First-principles data

HSE06-D3(BJ)//r2SCAN+rVV10 gives the reaction O-[C10H23Si]* + Ru(EtCp)2 → O-Ru(EtCp)* + [C10H23Si]EtCp (Ru(EtCp)2 = bis(ethylcyclopentadienyl)ruthenium) at a full inhibitor layer of (dimethylamino)dimethyl(octyl)silane (bound by SiMe2(nOct)(NMe2) + H* → SiC10H23* + C2H7N; 0.7 per nm²) on model SiOCH: methylated a-SiO2, 2.8 Si-CH3 nm⁻², 1.4 OH nm⁻² (in-plane cell area 1.45 nm²) (remark: not checked against measurements; one patch of a glass that a learned potential made; the slab may have a lower form) a reaction energy with the products still adsorbed, referenced to the separated reactants of 3.14 eV and a reaction energy including product desorption, relative to the separated reactants of 3.93 eV.
PBE0-D3(BJ) on r2SCAN+rVV10 geometries predicts that the reaction Si-O + HF → Si-F + H-O of one molecule with one Si-O bond in amorphous organosilicate dielectric (SiCOH) with a CH2 bridge fraction of 0.25 (model composition Si32C16O48H32) (at one Si–O–Si linkage of 138°, 1.63 Å breaking bond selected for a low-energy saddle point, target Si bonded to 3 O and 1 C, leaving O to 2 Si) (remark: the same calculation in r2SCAN+rVV10 missed its lab check on reaction energies; the glass is a bond-switching model) has an energy of reaction from the separated gas molecule and glass, negative when energetically favored of -0.40 eV.
ωB97M-V/SMD//B3LYP-D4 predicts that HF2⁻-mediated Si–N bond breaking in the Si(NH2)3-NHSiF3 cluster model of silicon nitride in water (with 3 extra explicit water molecules and 1 M etchant, via an associative route) (remark: this method missed its lab check) has an electronic energy of the post-reactive complex measured from the reactants at infinite separation of -73.3 kJ/mol.
HSE06 predicts that Zr on Y's site in cubic Y2O3 (Ia-3) (in its lowest form at each charge) (remark: the supercell may bias an open shell's anisotropy; its two charges lie on unlike sites or axes; not checked against measurements) has a CTL (+1/0) referenced to the valence band edge, cell volume changed hydrostatically by -1.5% of 5.170 eV, a CTL (+1/0) referenced to the valence band edge, cell volume changed hydrostatically by +1.5% of 5.104 eV, a charge transition level ε(+1/0) relative to the VBM at -2% biaxial strain in the (001) plane, most favorable defect orientation of 5.160 eV, a charge transition level ε(+1/0) relative to the VBM at +2% biaxial strain in the (001) plane, most favorable defect orientation of 5.047 eV, a Fermi level above E_V at which the stable charge state changes between +1 and 0, for the lowest-energy defect orientation at -1% strain under uniaxial stress along [110] of 5.140 eV and a Fermi level above E_V at which the stable charge state changes between +1 and 0, for the lowest-energy defect orientation at +1% strain under uniaxial stress along [110] of 5.124 eV.
ωB97M-V/SMD//B3LYP-D4 predicts that aqueous Si-N acid hydrolysis of Si(NHSiH3)2(NH2)-NHSiH3 (SiN cluster model) with H3O⁺ (with 3 extra explicit water molecules and 1 M etchant, via an associative route) (remark: this method missed its lab check; the change with temperature is unreliable; ωB97M-V's Si-N barriers are far below those from measured etch rates) has a Gibbs energy of activation at 80 °C taken as the largest increase from the reactants or any preceding minimum of 36.3 kJ/mol, a log10 of the per-bond transition state theory rate in s⁻¹ at 80 °C in 1 M etchant of 7.5, a Gibbs energy of activation at 160 °C taken as the largest increase from the reactants or any preceding minimum of 51.1 kJ/mol and a log10 of the per-bond transition state theory rate in s⁻¹ at 160 °C in 1 M etchant of 6.8.
LDA on r2SCAN+rVV10 geometries gives a shorted capacitor of tetragonal (P4mm) PbTiO3 (001) between Pt(001) electrodes (17 cation planes thick, ending in TiO2, fcc Pt strained to fit the film, abrupt single-domain model, with Zr in place of all the outermost cations at its top interface) (remark: not checked against measurements) a net energy change on reversing the polarization from down to up of -0.82 J m-2.
RPBE//r2SCAN+rVV10 predicts that the etch step *ReCl3 + *Cl → ReCl4(g) (the Re is an adatom, and takes Cl from the terrace) on Cl-covered Re(0001) (1.0 Cl atoms per nm² on the terrace) (1.05 nm² slab cell) (remark: not checked against measurements; a higher saddle may lie on the way) has an activation energy of 0.76 eV and a barrier for the reverse step, starting from the adsorbed products of 0.08 eV.
rev-vdW-DF2 gives the elementary step cyclo[C(CH2CH3)(SiH3)CHCHCHCH]* → C5H4Et* + SiH3* on δ-Ni2Si(100) (Ni termination, cell axes b < a < c) (remark: it probably has a faster way to split) a length of the breaking C-Si bond in the transition state of 2.68 Å, an imaginary frequency of the transition state (magnitude, rigid slab) of 269 cm^-1, a q_Bader(ads) at the TS of 0.01 e and a change in forward activation energy on including zero-point energy of -0.10 eV.
ωB97M-V/SMD//B3LYP-D4 gives the first intermediate in the aqueous cleavage of the Si-O bond of Si(OSiH3)3-OSiH3 (a cluster model of SiO2) by water (3 further explicit waters, in pure water, associative path; at this point: adduct) a Wiberg index of the scissile Si–O bond to the leaving group of 0.57, an IAO charge on the central Si atom of 1.87 e and an IAO-derived partial atomic charge on the O being displaced of -1.02 e.
r2SCAN+rVV10//rev-vdW-DF2 gives the reaction HBr* → Br* + H* on Mo(111) (remark: the same calculation in rev-vdW-DF2 missed its lab check; the saddle is mainly another motion than the bond's breaking) an activation barrier relative to the adsorbed reactant of 0.03 eV and a TS energy vs. gas-phase reactant of -0.48 eV.
rev-vdW-DF2//r2SCAN+rVV10 predicts that the reaction BH3(g) + H* → BH2* + H2(g) (exchange with a surface group; the two bonds swap partners) at a surface Si atom on Si0.75Ge0.25(001)-2×1 with H surface coverage, in-plane lattice constant fixed to that of Si (ε = −1.0%) (in-plane supercell area 2.36 nm²) (remark: not checked against measurements; one random arrangement of the alloy; other bonds change too) has an E_rxn (separated products vs. separated reactants) of -0.24 eV.
CCSD(T)//ωB97X-D3(BJ) gives the removal of one hydrogen atom from an isolated GeH2(GeH3) molecule to leave GeH(GeH3) (remark: not checked against measurements) a BDE at 0 K of 2.50 eV.
r2SCAN+rVV10 gives the reaction Sc (adatom) + Al (top layer) → Sc (top layer) + Al (adatom) (incorporation of an adatom) on clean AlN(11-20) surface (in-plane supercell area 1.07 nm²) a Bader charge of the Sc atom (as an adatom) of 0.87 e.
RPBE on rescaled rev-vdW-DF2 geometries predicts that Ru in place of one Rh atom 4.0 Å below the Rh(110) surface (remark: the same calculation in rev-vdW-DF2 missed its lab check on pure metals) has an E_f(Ru_Rh) with respect to solid Ru and Rh of 0.01 eV and a ΔE_seg (this site minus the equivalent site at 5.2 Å depth) of -0.02 eV.
r2SCAN predicts that Ti-doped InGaZnO4 (R3m, 6.25% of In sites, 7.7×10²⁰ cm⁻³) (gallium and zinc occupying different crystal layers, neutral dopant superlattice, r2SCAN cell parameters of the undoped host, SOC excluded) (remark: the same calculation in HSE06 missed its lab check) has a rigid-band blue shift of the absorption edge of the undoped host at the same electron density of 1.005 eV, an electron effective mass from the plasma frequency (undoped host, rigid bands, same n) of 0.391 mₑ and an unscreened plasma frequency ħω_p (rigid-band model of the undoped host, same electron density) of 1.64 eV.
r2SCAN gives a Ga atom (bonded to 4 O at 1.80 to 1.87 Å) in amorphous InGaZnO4 (cooled at 3 K/ps) (defect-free, quenched sample 3) (remark: such values missed their lab check; a learned potential made the glass; the sign means little, as η is near 1) a ⁷¹Ga quadrupolar coupling constant C_Q of -12.8 MHz and an EFG asymmetry parameter η of 0.97.
r2SCAN+rVV10//rev-vdW-DF2 predicts that the reaction SiClCH3* → CH3* + SiCl* on Cu(111) (remark: not checked against measurements) has a reaction energy with each species adsorbed separately of 0.69 eV.
ωB97M-V/C-PCM//B3LYP-D4 gives the aqueous HO2⁻ etch step that breaks the Sn-O bond of the SnO2 model cluster Sn(OH)3-OSn(OH)3 but not the etchant's O-O bond (extra explicit waters: 3, etchant: 1 M, path: new group binds to the metal first) (remark: this method missed its lab check; includes the metal's uptake of water; the metal may hold too few waters; forms with a further bridge, which can be much lower, were left out) a Gibbs free energy of association of the separated reactants into the reactant complex at 25 °C of -127.1 kJ/mol, a G(TS1) − G(separated reactants) for Sn–O formation at 25 °C of -123.7 kJ/mol, a free-energy difference at 25 °C (first intermediate, with the bond intact and a non-water entering group attached to the metal, minus separated reactants) of -143.0 kJ/mol, a G(TS2, 2 H transfers) − G(separated reactants) at 25 °C of -110.6 kJ/mol, a second-intermediate free energy referenced to the free reactants (bond not yet broken, entering group other than water bonded to the metal, 25 °C) of -144.9 kJ/mol and a Gibbs free energy change from the isolated reactants to transition state 3 (tin–oxygen bond scission) at 25 °C of -103.1 kJ/mol.
r2SCAN+rVV10 predicts that the (111) surface of non-polar orthorhombic (Pbcn) Hf0.5Zr0.5O2 (with water at a chemical potential of -1.0 eV from a free molecule's energy at 0 K, lowest termination found) (remark: not checked against measurements) has a water coverage of 4.1 H2O per nm².
r2SCAN with HSE06 band edges predicts that Zr substituting for C in zinc-blende silicon carbide (remark: a charge may not be stable) has a highest stable charge q of 4 e.
transition-state theory on r2SCAN+rVV10 gives the reaction N-H* + Hf(NO3)4 → N-Hf(NO3)3* + HNO3 at a full inhibitor layer of acetylacetone (enol) (bound by Hacac + NH2* → C5H7O2* + NH3; 3.4 per nm²) on amorphous Si3N4 film surface with NH2 and NH site densities of 4.3 and 4.3 nm⁻², respectively (lateral cell area 1.16 nm², under 10 Pa of gas) (remark: not checked against measurements; from a constrained structure, not a true saddle; its edge-sharing tetrahedra may be unusually reactive; one patch of a glass that a learned potential made; the slab has a lower form; with estimated vibrations) a log10(A / s⁻¹) for the reaction from the adsorbed state at 250 °C of 13.1 and a log k (base 10, k in s⁻¹) for the surface reaction from the adsorbed state at 250 °C of -36.1.
r2SCAN+rVV10 gives an individual ruthenium adatom on a two-monolayer pseudomorphic platinum film on Ir(111) (remark: the added element's arrangement is assumed) an adatom–Pt bond length (shortest) at the most stable site of 2.50 Å, an adatom height at the lowest-energy site, relative to the outermost atom of the clean surface of 1.94 Å, a Bader partial charge at the energetically preferred site of 0.57 e, a magnitude of the adatom's Hirshfeld magnetic moment (spin only) at the lowest-energy site of 3.01 μ_B and a ΔE_hcp-fcc of 0.051 eV.
optB88-vdW//r2SCAN+rVV10 predicts that the reaction C2H3O2* + H2O → AcOH + OH* at a full inhibitor layer of acetic acid (bound by AcOH → C2H3O2* + ½ H2; 7.6 per nm²) on bare Ru(0001) (1.57 nm² cell) (remark: r2SCAN+rVV10 missed its lab check on layers' densities and losses; includes a rearrangement of the surface) has a transition-state energy relative to the adsorbed state of 1.21 eV.
r2SCAN on HSE06 geometries gives a substitutional Zn impurity complexed with a substitutional N impurity in silicon (charge 0, spin 1/2, about Cs symmetry, nucleus: Si with 4 Si at 2.36 to 2.38 Å, 3.86 Å from the atom with the most spin, mean of 2 alike) (remark: the isotropic part lacks core polarization) a ²⁹Si isotropic hf coupling (A_xx + A_yy + A_zz)/3 of -13.5 MHz and an anisotropic part b of the silicon-29 hyperfine interaction (where A∥ = a + 2b) of -4.17 MHz.